DFT results

[GGA-PBEsol] rhombohedral Si2CGe(11-20) slab (R3m, rhombohedral), 6.8 Å film: average distance from each atom to its closest neighbor = 2.053 Å, slab thickness between the outermost nuclei = 6.828 Å, shortest interatomic contact = 1.796 Å
[DFT-LDA] Ba3TaTi2O9 (P4/mmm): mean density of states in a window of roughly ±0.4 eV centred on EF = 0.189 states/eV per atom
[rev-vdW-DF2] rhombohedral Re3WS4Se4 (R3m, rhombohedral): calculated bandgap = 0.00 eV
[GGA-PBE] monoclinic W5Mo2C7 (Cm, monoclinic), neutral H_i, 42-atom cell, from the pure elements: formation enthalpy = 0.70 eV
[GGA-PBEsol] hexagonal La2O3 (P-3m1), neutral La interstitial, 30-atom cell: largest displacement magnitude among host-lattice atoms = 0.289 Å
[GGA-PBE] bcc indium, Ag_In, 1 in 32 (remark: doubtful: it includes the strain energy of another functional's geometry): energy of substitution = 0.04 eV
[HSE06@PBE] Ga5AlN6 (P31m), (10-10) surface, 14.3 Å film: ionisation energy = 6.81 eV
[GGA-PBEsol] tetragonal Rh2CoNiAl4 (P4/mmm, tetragonal), neutral V_Al, 32-atom cell: mean density of states in a window of roughly ±0.4 eV centred on EF = 0.401 states/eV per atom, largest on-site spin moment = 0.000 Bohr magnetons
[GGA-PBE] YAlO3 (R-3c), (11-20) surface, 5.3 Å film: calculated minimum vertical band gap = 3.935 eV
[GGA-PBEsol] orthorhombic MnFeCo(100) slab (Fmm2, orthorhombic), 4.1 Å film: work function φ = 4.06 eV
[MACE-MPA-0+D3(BJ) (machine-learned potential)] rhombohedral BiSbSTe2 (R3m, rhombohedral): lowest zone-center optical phonon frequency (negative if imaginary) = 51.57 cm⁻¹
[DFT-LDA] orthorhombic SnSiO4(010) slab (Cmmm, orthorhombic), 9.8 Å film (remark: doubtful: it includes the strain energy of another functional's geometry): specific surface energy = 1.63 J/m^2